DFT results

reaction Mo(N(CH3)2)(NH2)* → Mo(N(CH3)2)(NH)* + H* on Mo/N-terminated β-Mo2N(001) / harmonic transition-state theory on r2SCAN+rVV10//rev-vdW-DF2 (remark: the same calculation in rev-vdW-DF2 missed its lab check on barriers) / log10 of the forward rate constant in s⁻¹ at 200 °C 1.7 / log10 of the forward rate constant in s⁻¹ at 300 °C 3.8 / log10 of the forward rate constant in s⁻¹ at 400 °C 5.2 / log10 of the reverse reaction rate per site in s⁻¹ at unit coverages and 300 °C 1.3
ZB gallium arsenide, Cl on the As site (Cl_As), charge +1, spin 1/2, about C3v symmetry, nucleus: As with 4 Ga at 2.44 to 2.46 Å, 2.46 Å from the atom with the most spin, mean of 3 alike / PBEsol on HSE06 geometries (remark: this charge is never the stable one; the isotropic part lacks core polarization; in a test radical the isotropic part was over 25% off the all-electron value) / isotropic part of the ⁷⁵As hyperfine interaction 87.4 MHz / ⁷⁵As anisotropic hyperfine constant b (A∥ = a + 2b) 11.4 MHz